{"compound": "PZT 50/50 (Pb2ZrTiO6)", "space_group": "No. 99", "system": "(001) biaxial strain, ε = +0.8%", "method": "SevenNet-l3i5 (machine-learned potential)", "volume [Å3/atom]": 14.3}